Au2AgCuIn2 (space group P-4m2) / r²SCAN / unit-cell edge length a: 4.214 Å / unit cell dimension c: 7.091 Å / mass density: 10.48 g/cc / ⟨d_NN⟩: 2.736 Å
KNa2AuSe2 (space group Pnnm) / PBEsol / static relative permittivity: 10.7